{"formula": "amorphous In-Ga oxide (In:Ga = 1:2)", "case": "O vacancy holding one H (charge -1; with two electrons trapped on metals)", "xc": "r2SCAN", "remark": "not checked against measurements; a learned potential made the glass; with the core hole its sign may differ; some sites may ionize in a larger cell; some sites aren't minima in HSE06; some sites include a lasting rearrangement of the glass; most sites are probably less stable than at charge +1", "scatter (1σ) of the initial-state O 1s binding-energy shift (among 25 sites, each averaged over the O within 4 Å of the defect, relative to the same atoms without it) [eV]": 0.12}
{"formula": "free-standing (001) slab of polar orthorhombic (Pca21) ZrO₂ with 6 cation layers", "case": "polar axis ∥ c, per 1×2 cell of 53 Å²: 2 OH⁻ on the positive face, 2 H⁺ on the negative face, 2 Dy-for-Zr substitutions, 1 O vacancy, with Dy in the surface cation layer at the positive end of the polarization", "xc": "LDA on r2SCAN+rVV10 geometries", "remark": "the same calculation in r2SCAN+rVV10 missed its lab check; includes a lasting rearrangement of the host; the doped film is only metastable with the dopants in the middle; includes a rearrangement of a face with the dopants in the middle", "segregation energy from the film's middle (negative if favorable) [eV per Dy]": -0.068}
{"formula": "cation-codoped polar orthorhombic Hf₀.₅Zr₀.₅O₂ containing Ge (3.12% of cation sites) and Ce (3.12% of cation sites)", "case": "fully relaxed at zero stress, one Hf₁₅Zr₁₅GeCeO₆₄ special quasirandom structure, uniform switching path that exchanges the polar and spacer layers", "xc": "r2SCAN", "remark": "not checked against measurements; another path to the same state is lower", "switching barrier [meV per formula unit]": 51.6}
{"formula": "free-standing (010) slab of polar orthorhombic (Pca21) Hf₀.₅Zr₀.₅O₂ with 6 cation layers", "case": "polar c axis, Hf/Zr ordered in alternate planes, 2 × 1 lateral cell, clean slab, 1 substitutional Sr at Hf sites with 1 vacant O site per 53 Å² cell, dopants in the middle of the slab", "xc": "PBEsol on r2SCAN+rVV10 geometries", "remark": "not checked against measurements; includes a lasting rearrangement of the host; includes a rearrangement of a face", "solution energy (taking up rock-salt SrO and giving off monoclinic HfO2) [eV per Sr]": -0.084, "magnitude of the change on doping in the vacuum-level step [eV]": 1.16}
{"formula": "Si₃H₈(ads) → SiH₃SiH₂SiH₂(ads) + H(ads) on Si-terminated CoSi₂(111) at an EtCp precoverage of 3.4 nm⁻²", "case": "1.49 nm² surface supercell", "xc": "RPBE//rev-vdW-DF2", "remark": "the layer has a lower arrangement that the search missed; the barrier may be too high, as the path starts above the reactants' lowest state; the clean surface's cell may differ in width; the clean surface's value is doubtful", "energy of the transition state less that on the clean surface, both relative to the gas [eV]": 2.13}
{"formula": "cubic SrTiO3 (Pm-3m) with F on 2.08% of the O sites (1.0×10²¹ cm⁻³)", "case": "periodic array of neutral dopants, at the undoped r2SCAN lattice, no spin-orbit coupling", "xc": "r2SCAN", "remark": "not checked against measurements; forms that distort the whole host were lower", "shift on doping of the lowest level into which the valence band edge splits [eV]": -0.228, "spectral weight of the lowest level into which the valence band edge splits [%]": 15, "shift on doping of the second-lowest level into which the valence band edge splits [eV]": -0.054, "spectral weight of the second-lowest level into which the valence band edge splits [%]": 49, "shift on doping of the third-lowest level into which the valence band edge splits [eV]": 0.010, "spectral weight of the third-lowest level into which the valence band edge splits [%]": 33}
{"formula": "diamond cubic Si", "sg": "Fd-3m, #227", "case": "Mn–B complex (Mnᵢ–B_Si), total magnetic moment 5 μB for q = +1 and 4 μB for q = 0", "xc": "DD-r2SCAN + one-dimensional multiphonon theory with HSE06 coupling", "remark": "other routes probably dominate; such values missed their lab check badly, and real capture can be far faster", "direct multiphonon capture cross-section at 300 K (hole capture at charge 0) [cm²]": 3.4e-23}
{"formula": "Pt(CH2CHCH2)2 adsorbed on Si-terminated PtSi(011) (axes b < a < c) precovered with 3.8 CH3 per nm²", "case": "1.58 nm² surface supercell", "xc": "rev-vdW-DF2", "remark": "this method missed its lab check on clean surfaces; the layer rearranges into a higher form than its reference, and a lower one may exist", "adsorption energy (negative if bound) [eV]": -2.30, "change in adsorption energy from the clean surface (positive if weaker) [eV]": 1.58}
{"formula": "Cl-terminated Si₀.₅Ge₀.₅(100)-(2×1) (one Cl per dimer atom)", "case": "one impact of a neutral 50 eV Ar atom, θi = 0°, b = 1.58 Å from Cl at +1.9 Å and 1.82 Å from Si at −2.5 Å relative to the top, T_slab = 0 K", "xc": "r2SCAN molecular dynamics", "remark": "the slab is thin for this impact; one trajectory, not a mean", "kinetic energy of the atoms that stay (at the run's end, after 574 fs) [eV]": 7.94, "gain in potential energy (at the run's end, after 574 fs) [eV]": 22.68, "energy carried off by the damping that stands for the surrounding solid (at the run's end, after 574 fs) [eV]": 19.52}
{"formula": "alpha-Al₂O₃", "sg": "R-3c, #167", "case": "Mg–C complex (Mg_Al–C_Al), energetically preferred configuration in each charge state", "xc": "DD-r2SCAN", "remark": "not checked against measurements", "lowest principal value of the elastic dipole (positive if it expands the crystal) (charge 0) [eV]": 4.3, "middle principal value of the elastic dipole (positive if it expands the crystal) (charge 0) [eV]": 6.2, "highest principal value of the elastic dipole (positive if it expands the crystal) (charge 0) [eV]": 15.0}
{"formula": "amorphous ternary oxide containing indium and gallium in a mole ratio of 1 to 5", "case": "Ga atom (bonded to 4 O; 3.88 Å from the defect) at an O vacancy (charge +2; the missing O was bonded to 3 Ga; nearest metals Ga at 1.8 Å, Ga at 2.3 Å, Ga at 2.4 Å, Ga at 2.5 Å and In at 3.5 Å)", "xc": "HSE06 on r2SCAN geometries", "remark": "such values missed their lab check; a learned potential made the glass", "quadrupole coupling C_Q of ⁷¹Ga [MHz]": 30.4}
{"formula": "amorphous ternary oxide containing gallium and zinc in a mole ratio of 1 to 2", "case": "Ga atom (bonded to 4 O; 2.63 Å from the defect) at interstitial H (charge -1; as H on metal; nearest metals Ga at 1.7 Å, Zn at 1.7 Å, Ga at 2.6 Å, Zn at 2.9 Å and Zn at 3.3 Å)", "xc": "HSE06 on r2SCAN geometries", "remark": "such values missed their lab check; a learned potential made the glass; usually not the lowest form at this charge", "quadrupole coupling C_Q of ⁷¹Ga [MHz]": 11.0}
{"formula": "BP", "sg": "F-43m, #216", "case": "mode I cleavage on (111), d = 1.96 Å between the separated layers, B outer layer on one surface and P on the opposite one, reconstructed over a 3.21 × 5.55 Å lateral cell", "xc": "r2SCAN+rVV10 on r2SCAN geometries", "remark": "not checked against measurements; may depend on the slab's thickness", "relaxed work of separation (both faces together, for the lowest structure found in r2SCAN) [J/m²]": 5.16}
{"formula": "single hydrogen atom at an oxygen vacancy site in amorphous In-Hf-Zn oxide, cation ratio In:Hf:Zn = 3:1:2", "xc": "HISS", "remark": "a learned potential made the glass; not checked against measurements", "standard deviation over sites of the lowest single-hop barrier (charge +1, from H on metal to a hydroxyl) [eV]": 0.33, "standard deviation over sites of the lowest single-hop barrier (charge +1, H moves among the metals) [eV]": 0.59}
{"formula": "fluorinated HfO₂(-111) (monoclinic, rearranged, with F) + 1.5 adsorbed HF per nm²", "case": "surface unit cell of 1.31 nm²", "xc": "r2SCAN+rVV10", "remark": "a rebuilt layer, which a real surface needn't reach; from a provisional projection", "mean ICOHP of the intact back bonds to Hf before the modification (lifted surface O bonded to 2 H of the added atoms) [eV]": -6.22, "mean ICOHP of the intact back bonds to Hf after the modification (lifted surface O bonded to 2 H of the added atoms) [eV]": -3.75}
{"formula": "Ni₂Al₃", "sg": "P-3m1, #164", "case": "D5_13, tensile loading in the [0001] direction under uniaxial stress", "xc": "r2SCAN", "true tensile stress (at 1% tensile strain) [GPa]": 2.86, "true tensile stress (at 2.5% tensile strain) [GPa]": 6.59, "true tensile stress (at 5% tensile strain) [GPa]": 11.8, "true tensile stress (at 7.5% tensile strain) [GPa]": 15.8, "true tensile stress (at 10% tensile strain) [GPa]": 18.8, "true tensile stress (at 12.5% tensile strain) [GPa]": 21.1}
{"formula": "amorphous oxide with a metal composition of In:Ga:Zn = 3:2:1", "case": "In atom (with a share of the trapped electrons; neighbours O at 2.15, 2.23, 2.24, 2.26 and 2.61 Å; nearest metal In at 3.12 Å; 4.34 Å from the defect) at interstitial H (charge -1; as a hydroxyl; nearest metals Ga at 2.5 Å, In at 2.6 Å, Zn at 2.6 Å, Zn at 3.0 Å and In at 3.1 Å)", "xc": "r2SCAN ΔSCF", "remark": "not checked against measurements; a learned potential made the glass; it may ionize in a larger cell; metals trap two of the electrons, and in HSE06 such forms are almost never as stable as charge +1; includes a lasting rearrangement of the glass; without the cell's charged background, about 0.2 eV higher per unit of positive charge", "core-level In 3d binding-energy shift (relative to its element's mean in the defect-free film) [eV]": -0.32}
{"formula": "wurtzite AlN", "case": "substitutional Cr on the Al site (Cr_Al), charge q = 0, 2S = 3, direction-averaged", "xc": "r2SCAN + T-matrix and Boltzmann transport", "remark": "this method missed its lab check; leaves out scattering by the defect's spin or reorientation", "lattice thermal conductivity at 300 K (1e17 defects/cm³) [W/(m K)]": 343, "lattice thermal conductivity at 300 K (1e18 defects/cm³) [W/(m K)]": 333, "lattice thermal conductivity at 300 K (1e19 defects/cm³) [W/(m K)]": 274, "lattice thermal conductivity at 300 K (1e20 defects/cm³) [W/(m K)]": 144, "lattice thermal conductivity at 300 K (1e21 defects/cm³) [W/(m K)]": 46.6}
{"formula": "amorphous In-Ga-Zn oxide (In:Ga:Zn = 1:3:6)", "case": "Zn atom (neighbours O at 1.90, 1.92, 2.00 and 2.13 Å; nearest metal Zn at 2.78 Å; 2.34 Å from the defect) at an O vacancy (charge +2; the missing O was bonded to 1 Ga and 2 Zn; nearest metals Zn at 2.3 Å, Zn at 2.4 Å, Ga at 2.5 Å, Zn at 2.9 Å and Ga at 3.0 Å)", "xc": "LAK on r2SCAN geometries", "remark": "such values missed their lab check; a learned potential made the glass; the sign means little, as η is near 1", "quadrupole coupling C_Q of ⁶⁷Zn [MHz]": 28.5, "field-gradient asymmetry η": 1}
{"formula": "Ti(CH3) adsorbed on Si/Ti-terminated Ti5Si3(0001)", "xc": "rev-vdW-DF2", "remark": "the program warned about an electronic state", "shortest bond from adsorbate Ti to surface Ti [Å]": 2.53, "shortest bond from adsorbate Ti to surface Si [Å]": 2.58, "shortest bond from adsorbate C to surface Ti [Å]": 2.38, "Ti-C bond length within the adsorbate [Å]": 2.19, "C-H bond length within the adsorbate [Å]": 1.11}
{"formula": "the aqueous cleavage of the Si-O bond of Si(NH2)2(OH)-OSiH3 (a cluster model of silicon oxynitride) by H3PO4 with H3O⁺", "case": "3 further explicit waters, etchant at 1 mol/L, its parts already together, associative path", "xc": "PBE0-D3(BJ)/SMD//B3LYP-D4", "remark": "this method missed its lab check", "Gibbs energy of the reactant complex relative to the separated reactants (25 °C) [kJ/mol]": -26.8, "Gibbs energy of the first transition state relative to the separated reactants (Si-O forms and H transfer, 25 °C) [kJ/mol]": -11.6, "Gibbs energy of the first intermediate relative to the separated reactants (adduct, 25 °C) [kJ/mol]": -40.7, "Gibbs energy of the second transition state relative to the separated reactants (H transfer, 25 °C) [kJ/mol]": -20.7, "Gibbs energy of the second intermediate relative to the separated reactants (adduct, 25 °C) [kJ/mol]": -26.3, "Gibbs energy of the third transition state relative to the separated reactants (H transfer, 25 °C) [kJ/mol]": -18.0}
{"formula": "Ge(100)-(2×1), with one OH and one H on each dimer, and every OH on the same side of the row", "case": "etch step (*Ge)2(*GeH)Ge(OH) + HF(g) + H2O(g) → (*Ge)2GeF(OH) + *GeH2 + H2O(g) (HF breaking the Ge-Ge dimer bond, with H2O as the proton's relay), at the Ge that starts bonded to O at 1.80, Ge at 2.44, Ge at 2.45 and Ge at 2.51 Å, whose 2.51 Å bond breaks, 1.28 nm² cell", "xc": "transition-state theory on HSE06-D3(BJ)//r2SCAN+rVV10 with a ωB97M-V cluster correction", "remark": "r2SCAN+rVV10 missed its lab check on barriers; a higher saddle may lie on the way", "log10 of the rate constant of crossing the barrier in s⁻¹ (from the adsorbed state, 25 °C)": -22.6, "log10 of the rate constant of crossing the barrier in s⁻¹ (from the adsorbed state, 250 °C)": -7.0, "log10 of the rate constant of crossing the barrier in s⁻¹ (from the adsorbed state, 600 °C)": 1.3}
{"formula": "Ruddlesden-Popper Ba5Hf4O13", "case": "stress-free, space group I4/mmm, the ideal Ruddlesden-Popper cell's axes a ≤ b", "xc": "PBEsol", "remark": "its symmetry isn't settled", "lattice constant a [Å]": 4.158, "lattice constant b [Å]": 4.158, "lattice constant c [Å]": 38.257, "volume per formula unit [Å³]": 330.72}
{"formula": "cuprite (Cu₂O)", "case": "N–Cl complex (N_O–Cl_O), energetically preferred configuration in each charge state", "xc": "HSE06", "remark": "the supercell may bias an open shell's anisotropy; not checked against measurements", "transition level above the valence band top at a hydrostatic volume change of -1.5% (+1/0) [eV]": 0.130, "transition level above the valence band top at a hydrostatic volume change of +1.5% (+1/0) [eV]": 0.135, "transition level above the valence band top at -2% biaxial strain in the (001) plane in the most favourable orientation (+1/0) [eV]": 0.106, "transition level above the valence band top at +2% biaxial strain in the (001) plane in the most favourable orientation (+1/0) [eV]": 0.004, "transition level above the valence band top at -1% strain under uniaxial stress along [110] in the most favourable orientation (+1/0) [eV]": 0.115, "transition level above the valence band top at +1% strain under uniaxial stress along [110] in the most favourable orientation (+1/0) [eV]": 0.115}
{"formula": "O vacancy near the interface of SiO₂ on the (0001) and (000-1) faces of 4H-SiC", "case": "depth 5.0 Å from interface 1 into amorphous SiO₂, 4H-SiC Si face (0001)", "xc": "HSE06", "remark": "one site in one model; a metastable level; this method missed its lab check", "transition level above valence band of 4H-SiC (+2/+1) [eV]": 0.58}
{"formula": "(101) face of α-cristobalite (SiO₂) bearing 4.9 single silanols (≡Si–OH) per square nanometre", "case": "reaction O-AlCl2* + H2O2 → O-AlCl(OOH)* + HCl (co-reactant's ligand exchange; following O-H* + AlCl3 → O-AlCl2* + HCl; the grafted Al is bonded to one O and one OH of the surface), 1.63 nm² surface cell", "xc": "r2SCAN+rVV10", "remark": "this method missed its lab check on barriers; a higher saddle may lie on the way", "activation barrier (from the adsorbed state) [eV]": 1.25, "transition-state energy (relative to the separated reactants) [eV]": 0.23, "reverse barrier (from the adsorbed products) [eV]": 0.48}
{"formula": "transition state of the gas-phase protolysis YCp3 + HCOOH → Y(HCOO)Cp2 + CpH", "case": "via the spin-singlet route", "xc": "ωB97X-D3(BJ)", "Y-C distance (breaking bond) [Å]": 2.73, "Y-C Mayer bond order (breaking bond)": 0.84, "H-O distance (breaking bond) [Å]": 1.25, "H-O Mayer bond order (breaking bond)": 0.43, "Y-O distance (forming bond) [Å]": 2.31, "Y-O Mayer bond order (forming bond)": 0.45}
{"formula": "oxygen interstitial near the heterointerface of an amorphous SiO₂ film on amorphous InGaZnO₄", "case": "4.7 Å into the amorphous InGaZnO4 from interface 1, bonded to 1 Ga + 1 In + 1 O at charge +2, bonded to 2 Ga + 2 In at charge -2, Fermi level at the VBM of amorphous InGaZnO4, against O2 molecules", "xc": "r2SCAN", "remark": "one site in one model; includes a wider rearrangement of the stack; not converged with the cell's size; not checked against measurements", "formation energy (charge -1) [eV]": 2.16, "formation energy (charge -2) [eV]": 2.71}
{"formula": "Si2ON2", "sg": "Cmc21", "case": "interstitial Ar, with the pure elements as reservoirs", "xc": "r2SCAN with HSE06 band edges", "remark": "a lower state may be missing; not checked against measurements", "most stable charge with Fermi level in mid gap [e]": 0.00}
{"formula": "Al(CH3)2Cp adsorbed on Al-terminated NiAl(100)", "xc": "rev-vdW-DF2", "remark": "an adsorbate's ring lies on the surface, and has nearly left its metal", "zero-point energy change on adsorption [eV]": -0.08, "net Bader charge on the adsorbate [e]": -2.83, "work function change on adsorption (one adsorbate per 1.0 nm²) [eV]": 0.08, "highest harmonic wavenumber of the adsorbate [cm-1]": 2999}
{"formula": "diamond(111), with one H on each top C atom", "case": "ordered monolayer of the alkene C14H28 (C-H* + R-CH=CH2 → C-CH2CH2R*, R = dodecyl), 3.65 molecules per nm², 1 per cell", "xc": "optB88-vdW on rev-vdW-DF2 geometries", "remark": "this kind of calculation missed its lab check; such changes were mostly too negative", "change in work function on coating (the step in the vacuum level, with no band bending) [eV]": -0.37}
{"formula": "amorphous In-Zn oxide (In:Zn = 1:2)", "case": "Zn atom (with a share of the trapped electrons; neighbours O at 1.97, 2.03 and 2.06 Å; nearest metal In at 2.64 Å; 1.96 Å from the defect) at an O vacancy with one H 4.2 Å away (charge -1; as H on metal; the missing O was bonded to 2 In and 2 Zn; the metals nearest to the vacant site are In at 1.6 Å, Zn at 2.0 Å, Zn at 2.5 Å, In at 3.1 Å and Zn at 3.3 Å)", "xc": "r2SCAN", "remark": "such values missed their lab check; a learned potential made the glass; it may ionize in a larger cell; metals trap two of the electrons, and in HSE06 such forms are almost never as stable as charge +1", "quadrupole coupling C_Q of ⁶⁷Zn [MHz]": -13.7, "field-gradient asymmetry η": 0.67}